InAlN2 [P3m1], -1.5% uniaxial strain along [0001] by HSE06@PBE => theoretical lowest direct bandgap 1.387 eV; vs observed: Al0.5In0.5N (alloy, wurtzite, P63mc): optical gap = 2.56 eV (film, sputtered on sapphire, degenerate n-type 10^20-10^21 cm-3, Burstein-Moss shifted)
ordered Ga₀.₈Al₀.₂P₀.₈As₀.₂ [Imm2, orthorhombic], +1.6% (001) biaxial strain by PW91 => theoretical lowest direct bandgap 1.283 eV
ordered Sn₀.₅Si₀.₅O₂ [Cmmm, orthorhombic], -1% (010) biaxial strain by HSE06@PBE => theoretical lowest direct bandgap 4.305 eV
GaAl₆Sb₇ [I-4m2, tetragonal] by PBE => theoretical lowest direct bandgap 0.986 eV